| compound | symmetry | theory | volume per atom [Å3/atom] |
|---|---|---|---|
| indium aluminum phosphide In2AlP3 | Imm2 | HSE06 | 24 |